Calculated properties

According to HSE06 hybrid DFT, W2VO6 (space group P42/mnm) has a net moment of 0.33 μB per atom.
At the r2SCAN meta-GGA level, Pb₃CdSe₂Te₂ (space group R3̄m) (+1.5% biaxial strain in the (11-20) plane) shows a volume of 30.7 Å³ per atom.
According to EV93, rhombohedral double perovskite Ba₂BiTaO₆ (at 2 GPa) has a median energy of the optical transitions of 6.906 eV.
According to HSEsol, FeIn₄ (space group Im3̄m) (remark: doubtful) has a bulk modulus of 59 GPa.
According to PET-MAD-S 1.6 (machine-learned potential), kesterite Cu₂ZnSiS₄ (space group I4̄) has an energy of formation of -0.71 eV per atom.
According to r2SCAN meta-GGA, Ag₂CuAl₂ (space group I4mm) has a volume of 15.4 Å³ per atom.
According to r2SCAN meta-GGA, ZrMoSn₂S₈ (space group C2/m) (-2.4% uniaxial strain along [100]) has a longest distance from Mo to its first shell of neighbours of 2.432 Å and a mean transverse strain of 0.640 %.
At the r2SCAN meta-GGA level, Zr₈Co₂N (space group C2/m) shows a calculated band gap of 0.00 eV.
At the r2SCAN meta-GGA level, LiHfRh₄Zn₂ (space group P4/mmm) shows a volume of 14.1 Å³ per atom.
At the WC level, V4Co5Sb5 (space group I-4) (-1% biaxial strain in the (100) plane) shows a calculated band gap of 0.60 eV.
According to r2SCAN+D3(BJ), W₃ZrS₆Te₂ (space group Imm2) has a density of 7.208 g/cm³, a mean distance to the nearest neighbour of 2.477 Å, a lattice constant a of 3.338 Å, a lattice constant b of 25.92 Å, a lattice constant c of 5.807 Å and a mean distance from the Zr site to its 6 nearest neighbours of 2.539 Å.
According to TM, anti-La2O3-type Mg₃N₂ (+3% biaxial strain in the (11-20) plane) has a mean electron mass of 0.16 electron masses.
At the DFT (PBEsol) level, Ni₅Sn (space group R32) (spins alternating (10-10) planes) shows a net moment of 0.00 μB per atom.
At the PET-OMat-S (machine-learned potential) level, SrPdSe (space group I4₁md) shows an elastic constant C44 of 16.18 GPa, a Poisson's ratio (Hill average) of 0.346, a longitudinal speed of sound in a polycrystal of 3.719 km/s, a transverse speed of sound in a polycrystal of 1.805 km/s and an elastic Debye temperature of 208.5 K.
According to r2SCAN meta-GGA, Cd2Ge2PBi2As (space group P1) (P1 order with 67% unlike pairs) has a lattice constant a of 6.245 Å, a lattice constant b of 6.287 Å, a lattice constant c of 7.210 Å, a density of 6.447 g/cm³ and a mean distance to the nearest neighbour of 2.520 Å.
According to r2SCAN meta-GGA, IrCo₆Ni₅ (space group Cmmm) has an energy of formation of -0.02 eV per atom.
At the DFT (PBEsol) level, Ta₃Cr₄ (space group I4/mmm) (on the lattice of Ta3Nb4) shows a density of states within about 0.2 eV of the Fermi level of 1.154 states/eV per atom, a spin polarisation near the Fermi level of -17.84 % and a largest spin moment on one atom of 0.482 μB.
According to HSE12, Sr2Pd3Ag4 (space group Fmmm) has a density of states within about 0.2 eV of the Fermi level of 0.208 states/eV per atom.
According to HSE12s, NiAg2Cu2Ir2 (space group P1) (P1 order with 68% unlike pairs) (remark: doubtful: it includes the strain energy of another functional's geometry) has an energy relative to the Cm order with 82% unlike pairs of -54.53 meV/atom.
According to r2SCAN+D3(BJ), C2N2Se3 (space group Pnma) has a calculated smallest direct gap of 2.225 eV.
According to r2SCAN meta-GGA, TaWRuNi₅ (space group Amm2) has a density of states within about 0.2 eV of the Fermi level of 0.623 states/eV per atom.
According to r2SCAN+D3(BJ), C5H10N2O7P2 (space group P-1) has a hole mass (harmonic mean over directions) of 3.652 m_e.
According to PET-OMat-S (machine-learned potential), LuAu₂ (space group P6/mmm) (+3.6% uniaxial strain along [0001], other dimensions held) (remark: without LO-TO splitting) has a top optical phonon of 148 cm⁻¹.
At the HSE06 hybrid DFT level, ordered HfTe₀.₂₅Se₀.₇₅ (space group C2) (-0.8% biaxial strain in the (010) plane) shows a calculated band gap of 0.00 eV.